Calculated properties

crystal; space group; system; functional; remark; result; experimental value
1T-NbTe2; -; isolated sheet, 2 layers; r²SCAN+D3(BJ); -; work function 4.73 eV; -
CrPt2Al; P4/mmm; -; DFT-HSE06; -; E_form -0.84 eV per atom; -
Sc2S2Se; Immm, orthorhombic; substitutional Br on the Se site, 1 in 7; DFT-HSE06; -; "calculated width of the largest electronic gap close to E_F 2.164 eV; calculated HOMO-LUMO gap 0.000 eV"; -
Mn2Co3Al (010); Cmmm, orthorhombic; 17.8 Å film; optB88-vdW; doubtful: it includes the strain energy of another functional's geometry; specific surface energy 2.97 J/m²; -
hexagonal Ni3Sn (10-10); -; 13.6 Å film; DFT-r2SCAN; -; "mean nearest-neighbor separation 2.499 Å; slab thickness between the outermost nuclei 12.18 Å; minimum distance between any two atoms 2.382 Å"; -
NbAlC; P4/nmm; (110) surface, 4.4 Å film; DFT-HSE06; -; calculated bandgap 0.00 eV; -
In2Al5As6Sb; R3m, rhombohedral; substitutional Si on the As site (site 3 of 6), 16.7% Si; HISS; doubtful: the moment doesn't fit the electron count, so bands are partly filled on this k-mesh; "calculated HOMO-LUMO gap 0.000 eV; M_tot per cell 0.556 μB; highest spin magnetic moment among all atomic sites 0.145 μB"; -
β-ZrMo2O8; -; -; DFT-PBEsol; -; calculated bandgap 2.94 eV; -
FeRh2Ge (100); I4/mmm, tetragonal; 5.9 Å film; DFT-PBEsol; -; "electronic density of states near the Fermi level (within about 0.2 eV) 0.899 states/eV per atom; degree of spin polarisation around E_F -47.61 %; highest spin magnetic moment among all atomic sites 3.257 μB"; -
MgSnBi2 (110); I-42d, tetragonal; 14.2 Å film; DFT-r2SCAN; -; E_vac − E_VBM 4.59 eV; -
Ga2O3; P6_3/mmc, hexagonal; substitutional Al on the Ga site (6-fold site), 1 in 16; SCAN+rVV10; -; "calculated width of the largest electronic gap close to E_F 2.729 eV; calculated HOMO-LUMO gap 2.729 eV"; undoped Ga2O3 (monoclinic, C2/m): band gap = 4.9 eV
CaAuBi; Cmc2_1, orthorhombic; substitutional Si on the Bi site, 1 in 8; DFT-r2SCAN; -; "cell parameter a 4.725 Å; b 8.191 Å; unit-cell edge length c 7.988 Å; ⟨d_NN⟩ (dopant site, 10-fold coordination) 3.006 Å; relative change in volume per atom -1.643 %"; -